trigonal CsInW2O8 [#164] by PET-OMat-S (machine-learned potential) -> minimum optical phonon frequency ω_min at the Γ point (imaginary modes negative) 37.33 1/cm
hexagonal ZrNiCdAl [#187] by SevenNet-0 (machine-learned potential) -> minimum optical phonon frequency ω_min at the Γ point (imaginary modes negative) 85.88 1/cm
CuAu-I ordered InGaAs2 [P-4m2] by PBEsol -> minimum optical phonon frequency ω_min at the Γ point (imaginary modes negative) 57.86 1/cm, average lattice thermal conductivity at room temperature 18.07 W/(m·K), in-plane (⊥ c) lattice thermal conductivity at room temperature 18.59 W/(m·K), lattice contribution to the c-axis thermal conductivity at room temperature 17.02 W/(m·K), Tr(κ_L)/3 at room temperature with zero isotopic mass variance 18.15 W/(m·K); vs observed: In0.5Ga0.5As (alloy, F-43m): thermal conductivity 0.05 W/(cm K), or 5 W/(m K) (polycrystal, lattice part, minimum of the alloy series)
1T-HfSe2, at a pressure of 1 GPa by r2SCAN+D3(BJ) -> minimum optical phonon frequency ω_min at the Γ point (imaginary modes negative) 109.1 1/cm
orthorhombic NbTi2MoB4 [#38] by PBEsol -> minimum optical phonon frequency ω_min at the Γ point (imaginary modes negative) 230.5 1/cm, λ_ep 0.225, mean free path l_e of conduction electrons at room temperature 11.46 nm
tetragonal TaVIr6Al4 [#139] by SevenNet-0 (machine-learned potential) -> minimum optical phonon frequency ω_min at the Γ point (imaginary modes negative) 40.32 1/cm
tetragonal CdHg2ZnTe4 [#115], +2% isotropic strain within the (110) plane by PET-OMat-S (machine-learned potential) -> minimum optical phonon frequency ω_min at the Γ point (imaginary modes negative) 23.54 1/cm
c-Zr3N4, +1% isotropic strain within the (110) plane by HSE06 -> minimum optical phonon frequency ω_min at the Γ point (imaginary modes negative) 124.2 1/cm
orthorhombic Si2Ge3C [#44], at a pressure of 20 GPa by PBEsol -> minimum optical phonon frequency ω_min at the Γ point (imaginary modes negative) 42.46 1/cm
cubic Cs2NaAlF6 [Fm-3m], -1% biaxial strain in the (001) plane by HSE06 -> minimum optical phonon frequency ω_min at the Γ point (imaginary modes negative) 80.50 1/cm
tetragonal TaVCu6Zn4 [#139], at a pressure of 5 GPa by MACE-MPA-0 (machine-learned potential) -> minimum optical phonon frequency ω_min at the Γ point (imaginary modes negative) 83.02 1/cm
tetragonal Ca4BiTe2Br [#139] by PBEsol+D3 -> minimum optical phonon frequency ω_min at the Γ point (imaginary modes negative) 50.65 1/cm
monoclinic CaPtAs2O8 [#12], +2% isotropic strain within the (001) plane by PBEsol -> minimum optical phonon frequency ω_min at the Γ point (imaginary modes negative) 76.75 1/cm, ε_∞ (isotropic average) 4.340, mean long-wavelength refractive index 2.083
antiperovskite Ca3SnO, +2.25% (110) biaxial strain, out-of-plane dimension fixed by LDA -> minimum optical phonon frequency ω_min at the Γ point (imaginary modes negative) 101.8 1/cm
Sc3AlPb [Pm-3m] by PET-OMAD-S (machine-learned potential) -> minimum optical phonon frequency ω_min at the Γ point (imaginary modes negative) 31.14 1/cm
tetragonal NaBa4AuC2O10 [#121], at a pressure of 12 GPa by PBEsol -> minimum optical phonon frequency ω_min at the Γ point (imaginary modes negative) 33.20 1/cm, ε_∞ (isotropic average) 3.919, mean long-wavelength refractive index 1.980, refractive index difference n_e − n_o -0.018